At the PBEsol level, the (110) surface of TiNb (Pm-3m) (4.6 Å film) shows a surface formation energy of 2.05 J m-2.

According to BEEF-vdW, the (11-20) surface of Hg2Zn3Se2Te3 (R3m) (4.3 Å film) (remark: doubtful: it includes the strain energy of another functional's geometry) has a surface formation energy of 0.18 J m-2.

According to r²SCAN, the (11-20) surface of BeCdHgS3 (P3m1) (5.8 Å film) has a surface formation energy of 0.25 J m-2.

According to r²SCAN, a (100)-oriented surface of Mo7V5 (C2/m) (slab thickness = 19.4 Å) has a surface formation energy of 3.01 J m-2.

According to PBEsol, a (10-10)-oriented surface of AlCu2Ba (P63/mmc) (slab thickness = 7.4 Å) has a surface formation energy of 1.15 J m-2.

According to HSE06, a (101)-oriented surface of Mo4W5 (I4/mmm) (slab thickness = 11.9 Å) (remark: doubtful: it includes the strain energy of another functional's geometry) has a surface formation energy of 4.00 J m-2.

At the r²SCAN level, a (111)-oriented surface of PuGe3 (Pm-3m) (slab thickness = 9.7 Å) (remark: not the ground state; doubtful: it includes the strain energy of another functional's geometry) shows a surface formation energy of 0.77 J m-2.

At the HSE06 level, a (111)-oriented surface of CeCs2I6 (Fm-3m) (slab thickness = 6.8 Å) (remark: doubtful: it includes the strain energy of another functional's geometry) shows a surface formation energy of 0.03 J m-2.

At the optPBE-vdW level, a (11-20)-oriented surface of AlIn4As3Sb2 (R3m) (slab thickness = 4.4 Å) (remark: doubtful: it includes the strain energy of another functional's geometry) shows a surface formation energy of 0.41 J m-2.

At the HSE06 level, a (100)-oriented surface of InSrP (P4/nmm) (slab thickness = 6.4 Å) (remark: doubtful: it includes the strain energy of another functional's geometry) shows a surface formation energy of 0.78 J m-2.

At the r2SCAN+SOC level, a (100)-oriented surface of Hf2CN (P4/nmm) (slab thickness = 9.7 Å) (remark: doubtful: it includes the strain energy of another functional's geometry) shows a surface formation energy of 3.51 J m-2.

At the PBEsol level, the (001) surface of PtCuZn3 (C2/c) (6.5 Å film) shows a surface formation energy of 1.22 J m-2.